{"formula": "BeAl2Te3Se", "sg": "P1, No. 1", "case": "uniaxially strained by +1.5% along [100]", "xc": "HSE06", "calculated minimum direct band gap [eV]": 2.455}
{"formula": "GaAl2P2As", "sg": "Imm2, No. 44", "xc": "HSE06", "calculated VBM–CBM gap [eV]": 2.14}
{"formula": "Ga3SbS3", "sg": "Cm", "xc": "r2SCAN", "volume [Å^3/atom]": 25.2}
{"formula": "Na4HClBr2", "sg": "P2/m", "xc": "r²SCAN+D4", "electron effective mass [m0]": 0.58}
{"formula": "InGa4As3Sb2", "sg": "R3m, No. 160", "xc": "OFR2", "volume [Å^3/atom]": 25.9}
{"formula": "Lu2SbTe", "sg": "R3m, No. 160", "xc": "r2SCAN", "formation energy from the elements [eV atom⁻¹]": -1.24}
{"formula": "YFe2P2", "sg": "I4/mmm, No. 139", "xc": "r2SCAN", "density of states within about 0.2 eV of the Fermi energy [states/eV per atom]": 0.364}
{"formula": "hexagonal tungsten disilicide", "sg": "P6222, No. 180", "case": "uniaxially strained by +0.8% along [11-20]", "xc": "r2SCAN", "c [angstrom]": 6.592, "crystal density [g/cm^3]": 9.911, "average distance from each atom to its closest neighbor [angstrom]": 2.559, "minimum first-shell distance around Si [angstrom]": 2.551, "maximum first-shell bond length around silicon [angstrom]": 2.686, "average Poisson strain [%]": -0.152, "measured": "unstrained WSi2 (CrSi2 type (C40), P6222): density 10.12 g/cm³ (X-ray density); unstrained WSi2 (hexagonal, P6222): a = 4.614, c = 6.414 Å"}
{"formula": "WTiMo2C4", "sg": "Pmm2, No. 25", "xc": "PBEsol", "density of states within about 0.2 eV of the Fermi energy [states/eV per atom]": 0.549, "Hill shear modulus [GPa]": 182.5, "Young's modulus (Voigt–Reuss–Hill average) [GPa]": 462.6, "polycrystalline Poisson's ratio ν (Hill average)": 0.267, "polycrystalline longitudinal elastic wave velocity v_l [km s⁻¹]": 7.764, "aggregate shear-wave velocity V_S [km s⁻¹]": 4.377}
{"formula": "ScBi2InO6", "sg": "R3, No. 146", "xc": "HSEsol", "calculated VBM–CBM gap [eV]": 4.01}
{"formula": "Cd2Zn2S3Se", "sg": "R3m, No. 160", "xc": "PBEsol", "directionally averaged hole effective mass (harmonic mean) [m0]": 0.289, "Hill shear modulus [GPa]": 22.70, "Young's modulus (Voigt–Reuss–Hill average) [GPa]": 61.02, "elastic stiffness coefficient c11 [GPa]": 99.35, "elastic stiffness coefficient c12 [GPa]": 47.61}
{"formula": "HfCl4", "sg": "I-42m", "xc": "vdW-DF-cx", "lowest optical-branch frequency at the BZ center (negative for an imaginary mode) [cm^-1]": 62.31}